{"formula": "ThCr2Si2-type SrCo2P2", "sg": "I4/mmm", "case": "(103) surface, ending in Co over P", "xc": "r²SCAN", "γ_surf [J/m2]": 0.98}
{"formula": "ZnMgY", "sg": "P6̄2m", "case": "(101̄0) surface, top layer Mg, then ZnMgY", "xc": "r²SCAN", "vacuum work function [eV]": 3.49}
{"formula": "AlGaN₂", "sg": "Pmc2₁", "xc": "r²SCAN", "Al–N nearest-neighbor distance [Å]": 1.89, "Ga–N nearest-neighbor distance [Å]": 1.94}
{"formula": "MnSmSi", "sg": "P4/nmm", "case": "(0 0 1) surface, top layer Sm, then Si", "xc": "r²SCAN", "remark": "4f moments left out", "local magnetic moment of the topmost Mn atoms [μ_B]": 3.50}
{"formula": "B3 AlP", "case": "S substituting for P (S_{P}), growth conditions giving the lowest defect formation energy", "xc": "r²SCAN with HSE06 band edges", "remark": "further charges may be stable", "formation energy (EF = Eg/2) [eV]": -0.17}
{"formula": "HgCu₂SiS₄", "sg": "Pmn2₁", "case": "(1 2 0) surface, top layer Si, then CuS, from the bulk band edges", "xc": "r²SCAN", "ionization energy [eV]": 5.34}
{"formula": "hexagonal-diamond Ge", "sg": "P6₃/mmc", "case": "substitutional Si impurity (Si_{Ge}), growth conditions giving the lowest defect formation energy", "xc": "r²SCAN with HSE06 band edges", "formation energy (EF = Eg/2) [eV]": 0.05}
{"formula": "Ca2CoSi", "sg": "Fmm2", "xc": "r²SCAN+rVV10", "net magnetic moment μ [μB per atom]": 0.00}
{"formula": "δ-SrSiO₃", "case": "Si self-interstitial (Siᵢ)", "xc": "r²SCAN with HSE06 band edges", "number of unpaired electrons in the +4 charge state": 0.00, "number of unpaired electrons in the +2 charge state": 0.00, "number of unpaired electrons in the +1 charge state": 1, "number of unpaired electrons in the 0 charge state": 0.00, "number of unpaired electrons in the -1 charge state": 1, "number of unpaired electrons in the -2 charge state": 0.00}
{"formula": "LiNb3O8", "sg": "P21/c", "case": "neutral Nb vacancy, site 4e at 0.25 0.75 0.43, Nb-rich", "xc": "r²SCAN", "formation energy before geometry optimization [eV]": 19.06, "change in net magnetic moment [μ_B]": 1}
{"formula": "4H-SiC", "case": "pair made of B substituting for Si and Ge substituting for Si (B_{Si}–Ge_{Si})", "xc": "HSE", "remark": "shallow levels aren't counted", "max. stable charge state [e]": 0, "min. stable charge state [e]": -1}
{"formula": "Sb₂AsS₂", "sg": "C2/m", "case": "F substituting for S (F_{S}), 4i site at (0.4, 0, 0.07), under the growth conditions most favorable for the defect", "xc": "r²SCAN+rVV10 with HSE06 band edges", "remark": "further charges may be stable", "formation energy (EF = Eg/2) [eV]": 0.46}